Simulation summary

TaNbSe₂Te₂ in P3m1 by r²SCAN+D3(BJ) => formation energy -0.69 eV per atom
CdMgZn₂Se₂S₂ in Cmm2, (1+1) SL by PBE => formation energy -0.85 eV per atom
Ti2CoRuPt2Cu2 in Pmmm, 2 + 2 superlattice by optB86b-vdW (remark: doubtful: it includes the strain energy of another functional's geometry) => formation energy -0.49 eV per atom
GeSb₂S₄, freestanding sheet by MACE-MPA-0 (machine-learned potential) (remark: doubtful: it includes the strain energy of another functional's geometry) => formation energy -0.19 eV per atom
Hf₃Zr₃C₂N₂ in Pm, (2+2) SL by LDA => formation energy -1.28 eV per atom
ScAlB₂N₄ in P3m1, (3+3) SL by PET-MAD-S 1.6 (machine-learned potential) => formation energy -0.95 eV per atom
InGaSeTe, freestanding sheet by PBE+D3(BJ) => formation energy -0.26 eV per atom
stannite Cu2MnSnS4 in I-42m by PBE => formation energy -0.41 eV per atom
FeCoNi in P3m1 by PBE (remark: doubtful: it includes the strain energy of another functional's geometry) => formation energy 0.04 eV per atom
Pb₄TeSSe₂ in P2₁/m, (2+2) SL by revPBE (remark: doubtful: it includes the strain energy of another functional's geometry) => formation energy -0.51 eV per atom
SnPtSe2S2 in Cm, 1 + 1 superlattice by r2SCAN (remark: doubtful: it includes the strain energy of another functional's geometry) => formation energy -0.46 eV per atom
Pt₃Sb in I4/mmm by PET-OMat-S (machine-learned potential) => formation energy -0.18 eV per atom